Calculated properties

r²SCAN+rVV10 gives the band of the Si-O stretch of OH bonded to Si (mixed with the bend of OH bonded to Si; the lower in wavenumber of 2 such; one mode per cell) at the reacting site after the step O-H* + Si(nPr)Cl3 → O-Si(nPr)Cl2* + HCl on amorphous SiO<sub>2</sub> surface carrying 4.1 × 10¹⁴ OH/cm² (A<sub>cell</sub> = 1.5 nm²) (remark: not checked against measurements; one small patch, and a learned potential made the glass; the product may have lower forms) an I<sub>IR</sub> per cell (E ⊥ surface) of 46 km/mol.
PBE0-D3(BJ)//ωB97X-D3(BJ) gives the product complex of the gas-phase silylation ZrF4 + SiH2Cl2 → Zr(SiHCl2)F3 + HF (singlet) (remark: not checked against measurements) a ΔH(298 K) relative to separated reactants of 146.5 kJ mol⁻¹.
r²SCAN gives one impact of a neutral 25 eV Ar atom on hydroxylated monoclinic-HfO<sub>2</sub>(-111) carrying 2.3 terminal and 2.3 bridging OH/nm², after 4.6/nm² substitutions of F for OH (normal-incidence trajectory, lateral offset 1.81 Å from O (0.2 Å below top) and 0.91 Å from O (1.0 Å below top), T = 0 K) (remark: not checked against measurements; one trajectory, not a mean; too near zero to tell its sign) a ΔE from the pre-impact slab and free projectile to the relaxed slab and everything that left it, at rest of 0.00 eV.
LDA gives Zn-Ge co-doped wurtzite GaN with 25% Zn and 25% Ge on the cation sites (zero stress, single Ga<sub>24</sub>Zn<sub>12</sub>Ge<sub>12</sub>N<sub>48</sub> SQS, monodomain state) (remark: not checked against measurements) an elastic stiffness coefficient c11 (Voigt notation) of 337 GPa, an elastic stiffness coefficient c12 (Voigt notation) of 132 GPa, an elastic stiffness coefficient c13 (Voigt notation) of 100 GPa, an elastic stiffness coefficient c33 (Voigt notation) of 385 GPa and an elastic stiffness coefficient c44 (Voigt notation) of 87 GPa.
r²SCAN predicts that iodine in an interstitial position in dititanium nitride (#136) (in equilibrium with HI and H<sub>2</sub> at 1 bar each, compound phases excluded) (remark: not checked against measurements; the lowest interstitial has a host atom off its site, which may take a high barrier to reach; in the undisturbed crystal it would dissolve less, bind to vacancies more strongly and perhaps move faster; the small cell strains the interstitial, raising its energy) has a log10 of the iodine solubility (atoms per host atom) at 100 °C of -99.4, a log10 of the iodine solubility (atoms per host atom) at 400 °C of -57.4 and a log10 of the iodine solubility (atoms per host atom) at 800 °C of -37.9.
LAK ΔSCF on r²SCAN geometries gives a Zn atom (neighbours O at 1.95, 1.95 and 2.04 Å; H at 1.59 Å; nearest metal Zn at 2.98 Å; 1.59 Å from the defect) at interstitial H (charge -1; as H on metal; nearest metals Zn at 1.6 Å, Ga at 2.1 Å, Ga at 2.4 Å, Zn at 3.0 Å and Zn at 3.1 Å) in amorphous Ga-Zn oxide (Ga:Zn = 1:1) (remark: not checked against measurements; a learned potential made the glass; usually not the lowest form at this charge; without the cell's charged background, about 0.2 eV higher per unit of positive charge) a Zn 2p binding energy relative to the average for zinc in the defect-free film of -0.46 eV.
r²SCAN-D4//ωB97X-D3(BJ) predicts that the reactant complex of the gas-phase oxidative addition Rh(EtCp)(CO) + SiH2Cl2 → RhH(SiHCl2)(EtCp)(CO) (singlet spin state) (remark: not checked against measurements) has a ΔH(298 K) relative to separated reactants of -92.4 kJ mol⁻¹.
rev-vdW-DF2//r²SCAN+rVV10 gives WF6 adsorbed on AlN(0001), with three F for every four top Al atoms (coverage 1.00 per nm², intact) (remark: not checked against measurements; the slab has an unscreened polarization field; a bond of the surface opens) an adsorption energy (negative if bound) of -1.64 eV.
r²SCAN on r²SCAN+rVV10 geometries gives intact adsorbed SiMe3(NEt2) on Ru(0001), with a full layer of H in fcc hollows (coverage 0.99 per nm²) (remark: at best metastable, as a reacted form is lower) a post-adsorption work function φ of 4.62 eV.
optB88-vdW on rev-vdW-DF2 geometries predicts that an ordered monolayer of the phosphonic acid C8H19O3P (R-PO(OH)2 → RPO3H* + ½ H2, R = octyl) on bare Nb(110) surface (packing density 3.72 molecules/nm², 2 per supercell) (remark: this kind of calculation missed its lab check; such changes were mostly too negative; noisy by about 0.05 eV) has a WF shift vs. uncoated substrate of -1.98 eV.
HSE06 predicts that N on Si's site near the interface of pseudomorphic Si0.75Ge0.25 on Si(001) (3.7 Å into the Si from interface 1, at a site bonded to 4 Si) (remark: one site in one model) has a total spin magnetic moment (q = 0) of 1 μ_B, a d<sub>min</sub> of the N atom (bond to Si, q = 0) of 1.836 Å, an IAO atomic charge of N for the defect in charge state 0 of -0.96 e and a largest Hirshfeld-projected spin on any one atom, an Si atom, charge state 0 of 0.48 μ_B.
PBEsol on r²SCAN geometries predicts that Fe migration by the vacancy mechanism in MoP (P-6m2) (on P's site, paired with a vacancy of P, rich limits set by the pure elements or spontaneous vacancies, ignoring other compounds) (remark: the same calculation in r2SCAN missed its lab check; an upper bound; diffusion in real samples may be far faster) has a Q with thermal equilibrium vacancies (Mo-rich limit) of 3.50 eV and a Q with thermal equilibrium vacancies (P-rich limit) of 5.02 eV.
PBEsol predicts that H diffusion along the coincidence-site-lattice interface between Cu(111) and O-terminated α-quartz SiO<sub>2</sub>(0001) (surface cell ratio 4:1, misorientation 0°, ε1 = 2.8% and ε2 = 2.8% in SiO<sub>2</sub>) (remark: the same calculation in r2SCAN missed its lab check; an idealized interface) has a solute segregation energy from the preferred site in bulk copper (negative for binding) of -1.17 eV.
TASK on r²SCAN geometries gives SiGe (space group F-43m) doped with Cd to 1.5×10²¹ cm⁻³ (6.25% substitution of Si) (ordered-alloy model without spin-orbit coupling, periodic arrangement of neutral dopant atoms, undoped bulk r2SCAN cell dimensions) (remark: not checked against measurements; one dopant per cell can't show mixed charge states) a number of free holes per dopant atom of 2.
r²SCAN predicts that the silicon–vacancy complex (Si<sub>Hf</sub>–V<sub>O</sub>) in ordered Hf<sub>0.5</sub>Zr<sub>0.5</sub>O<sub>2</sub> (#7) (O site, CN = 2 Hf + 1 Zr, ⟨d⟩ = 2.11 Å, M = 1 μB (q = -1) and 0 μB (q = -2)) (remark: it has rearranged away from the named sites) has a mass-weighted displacement ΔQ between charge states -1 and -2 of 3.15 amu^½ Å and a max. atomic displacement, -1/-2 of 0.35 Å.
HSE06 on r²SCAN geometries gives a Zn atom (bonded to 4 O; 2.71 Å from the defect) at interstitial H (charge -1; as a hydroxyl; nearest metals Zn at 2.5 Å, Ga at 2.7 Å, In at 2.7 Å, Zn at 2.7 Å and In at 2.9 Å) in a-InGaZnO (In:Ga:Zn = 3:1:1) (remark: such values missed their lab check; a learned potential made the glass; it may ionize in a larger cell; metals trap two of the electrons, and in HSE06 such forms are almost never as stable as charge +1) a C_Q (e²qQ/h) of ⁶⁷Zn of 20.2 MHz.
PBEsol gives perovskite BaZrO3 with 1 La for Ba and 1 Li for Ba in 8 formula units (lowest arrangement found, stress-free, space group Pm, pseudocubic axes a ≤ b ≤ c) (remark: the same calculation in PBEsol on the r2SCAN+rVV10 structure missed its lab check) a high-frequency dielectric constant along a of 4.90, an ion-clamped dielectric constant along b of 4.88 and a c-axis electronic dielectric constant of 4.88.
HSE06 predicts that vanadium (V, which isn't a vacancy) on Ti's site in rutile TiO2 (P42/mnm) (charge 0, spin 1/2, about C2v symmetry, nucleus: V with 6 O at 1.73 to 2.16 Å, part of the defect and with the most spin) (remark: transition-metal guests' couplings missed their lab check; its structure isn't quite that of the measured centre; the orbital term is left out, and may be large) has a principal ⁵¹V hyperfine coupling constant of smallest magnitude of 20.3 MHz, a second-strongest principal component of the vanadium-51 hyperfine coupling of -23.6 MHz, an A(⁵¹V) principal value (largest in magnitude) of -330 MHz and a ⁵¹V isotropic HFCC (core polarisation only) of -251 MHz.
binary-encounter-Bethe (BEB) theory on Hartree-Fock orbitals with an ωB97M-V threshold gives gaseous Co(O2CH) (name: (formato)cobalt) (remark: not checked against measurements) a total ionization cross section at an incident electron energy of 8 eV of 0.00328 Å², a total ionization cross section at an incident electron energy of 10 eV of 0.0675 Å², a total ionization cross section at an incident electron energy of 12 eV of 0.223 Å² and a total ionization cross section at an incident electron energy of 15 eV of 0.900 Å².
HSE06 predicts that the gallium–hydrogen complex (Ga<sub>Si</sub>–H<sub>i</sub>) in zinc-blende Si<sub>0.5</sub>Ge<sub>0.5</sub> (ordered alloy, total magnetic moment 1 μB for q = -1 and 0 μB for q = -2, metastable configuration for q = -1) (remark: one charge is never the lowest (negative U); the pair isn't bound at some charges; depends on the cell's size; from an extrapolated curve; such barriers missed their lab check, and real ones can be far lower) has a hole capture barrier E<sub>b</sub> (classical, CCD, initial charge state q = -2) of 0.50 eV.
binary-encounter-Bethe (BEB) theory on G0W0 levels//ωB97X-D3(BJ) predicts that gaseous SnCl3Br (name: bromotrichlorotin) (remark: not checked against measurements) has a total ionization cross section at an incident electron energy of 100 eV of 16.3 Å², a total ionization cross section at an incident electron energy of 200 eV of 12.3 Å², a total ionization cross section at an incident electron energy of 500 eV of 6.94 Å² and a total ionization cross section at an incident electron energy of 1000 eV of 4.13 Å².
HSE06 gives oxygen vacancy near the GeO<sub>2</sub>/Ge(110) interface (distance to interface 1 = 2.0 Å, in a-GeO<sub>2</sub>, Ge coordination number 2) (remark: one site in one model; shallow levels aren't counted) a most stable charge state over the full Ge bandgap of 0.00 e.
DD-PBE0 on HSE06 geometries predicts that the carbon–nitrogen complex (C<sub>Si</sub>–N<sub>C</sub>) in 3C-silicon carbide (3C polytype, charge 0, spin 1/2, about C3v symmetry, nucleus: C with 4 Si at 1.88 to 1.89 Å, 4.39 Å from the atom with the most spin, mean of 3 alike) has an A<sub>iso</sub>(¹³C) of 27.5 MHz, an axial component b of the carbon-13 hyperfine tensor (A∥ = a + 2b) of 0.85 MHz and a spin-up minus spin-down electron count in the atom's Voronoi cell of 0.012 electrons.
r²SCAN ΔSCF on r²SCAN+rVV10 geometries gives a surface Ni atom (bonded to 9 Ni, and to N of the adsorbate; 0.1 Å above the adsorbate-free surface's top heavy atom; one of 3 alike) beside the adsorbed product of the step Ti(NMe2)4 → Ti(NMe2)3* + NMe2* on clean Ni(111) surface (surface coverage 1.20 nm⁻²) (remark: its lab check passed, but had no case like this; the product may have lower forms; about the mean of a spin-split line) a Ni 2p3/2 chemical shift referenced to the substrate's own Ni 2p3/2 line of 0.08 eV, a Ni 2p3/2 initial-state shift vs. the substrate line of -0.16 eV and a final-state component of the Ni 2p3/2 CLS (referenced to the substrate line) of 0.24 eV.